{"compound": "ordered CsSe₀.₅S₀.₅", "space_group": "Imm2", "system": "(1 1 0) facet", "method": "r2SCAN meta-GGA", "specific surface energy [J/m2]": 0.16}
{"compound": "orthorhombic molybdenum nickel boride", "system": "(1 2 1) facet, treated as non-magnetic", "method": "DFT (PBEsol)", "specific surface energy [J/m2]": 3.44}
{"compound": "ZrPdAl₂", "space_group": "Cmcm", "system": "(1 3 1) facet", "method": "r2SCAN meta-GGA", "specific surface energy [J/m2]": 1.86}
{"compound": "PdAu2Ga3", "space_group": "P21/m", "method": "r2SCAN meta-GGA", "volumetric mass density [g/cm^3]": 11.53, "E_hull (compound itself excluded from the hull) [meV per atom]": 16, "atomisation energy per atom [eV/atom]": 3.58, "density of states at the Fermi level [per eV per atom]": 0.26}
{"compound": "SrWN₃", "space_group": "P1", "method": "r2SCAN meta-GGA", "volumetric mass density [g/cm^3]": 7.25, "E_hull (compound itself excluded from the hull) [meV per atom]": 51, "atomisation energy per atom [eV/atom]": 5.65}
{"compound": "cubic rubidium selenide", "method": "r²SCAN+rVV10", "heat of formation [eV/atom]": -1.26}
{"compound": "AlZr₃N₂", "space_group": "P6₃/mmc", "method": "r2SCAN meta-GGA", "equilibrium crystal shape (ECS) elongation": 1.33, "equilibrium crystal shape (ECS) flatness": 1, "fraction of the Wulff shape covered by the predominant {hkl} family [%]": 46, "mean specific surface energy of the Wulff polyhedron [J/m2]": 1.83, "energy of formation for a particle 5 nanometres in size [eV/atom]": -1.228, "equilibrium crystal shape (ECS) sphericity Ψ": 0.93}
{"compound": "MoAs₂O₇", "space_group": "P2₁/c", "method": "G0W0 with the Bethe-Salpeter equation (from r²SCAN)", "lowest direct exciton energy (G0W0+BSE) [eV]": 3.66, "calculated binding energy of the exciton associated with the optical gap [eV]": 1.89}